Simulation summary

compound	space group	case	functional	remark	surface energy γ [J m-2]
ordered Ga<sub>0.2</sub>Al<sub>0.8</sub>P<sub>0.4</sub>As<sub>0.6</sub>	I-4m2, tetragonal	(100) facet, slab thickness = 7.9 Å	r²SCAN+rVV10	doubtful: it includes the strain energy of another functional's geometry	1.01